First-principles data

cubic boron phosphide, tantalum at the boron position, q = +2, Ta relaxed off-site, no electron–phonon scattering, defect density 1e20 cm⁻³ | PBEsol (partly with r²SCAN force constants) + T-matrix and Boltzmann transport (remark: the same calculation in r2SCAN missed its lab check on dopants that give free carriers; from a small supercell, whose images affect the defect strongly) | mean phonon scattering rate at 1.5 THz due solely to defect-induced IFC changes 0.14 ns⁻¹ | mean phonon scattering rate at 2 THz due solely to defect-induced IFC changes 0.46 ns⁻¹ | mean phonon scattering rate at 3 THz due solely to defect-induced IFC changes 2.5 ns⁻¹ | mean phonon scattering rate at 4 THz due solely to defect-induced IFC changes 9.4 ns⁻¹ | mean phonon scattering rate at 6 THz due solely to defect-induced IFC changes 150 ns⁻¹ | mean phonon scattering rate at 8 THz due solely to defect-induced IFC changes 150 ns⁻¹
on-top (AbA AbA) configuration of parallel double-layer WSe2, at 4 GPa vertical pressure, sites listed from the bottom up, capitals for anions | rev-vdW-DF2 (remark: not checked against measurements; sensitive to the choice of valence shells) | relative enthalpy ΔH with respect to AbA BcB stacking 210.35 meV per unit cell | vertical distance between the nearest atomic planes of adjacent layers 3.418 Å